Simulation summary

crystal, symmetry, functional, result
trigonal Sc2CaI6, P312, r²SCAN+rVV10, D_calc 4.49 g/cm3; crystal binding energy relative to isolated atoms 3.58 eV per atom
monoclinic MnHAsO3, C2/m, r²SCAN+U, D_calc 3.69 g/cm3; energy relative to the most stable decomposition products 42 meV per atom
tetragonal ZnLa2As4, P-4m2, DFT-r2SCAN, D_calc 6.36 g/cm3; energy relative to the most stable decomposition products 63 meV per atom; crystal binding energy relative to isolated atoms 4.06 eV per atom; DOS at EF 0.26 per eV per atom
hexagonal PdMgCa, P-62m, DFT-PBE, D_calc 4.16 g/cm3; energy relative to the most stable decomposition products 8 meV per atom; crystal binding energy relative to isolated atoms 2.98 eV per atom; DOS at EF 0.39 per eV per atom
rhombohedral K3CO3F, R-3c, DFT-PBE, D_calc 2.39 g/cm3; energy relative to the most stable decomposition products 7 meV per atom; crystal binding energy relative to isolated atoms 4.63 eV per atom
V3NiSb4, Pma2, DFT-r2SCAN, D_calc 7.25 g/cm3; crystal binding energy relative to isolated atoms 3.84 eV per atom; DOS at EF 0.255 per eV per atom
orthorhombic HgCs3Br5, Pnma, r²SCAN+rVV10, D_calc 4.61 g/cm3; energy relative to the most stable decomposition products 6 meV per atom; crystal binding energy relative to isolated atoms 2.72 eV per atom
tetragonal TaAuTl2Te4, I-42m, r²SCAN+rVV10, D_calc 8.67 g/cm3; energy relative to the most stable decomposition products 39 meV per atom; crystal binding energy relative to isolated atoms 3.63 eV per atom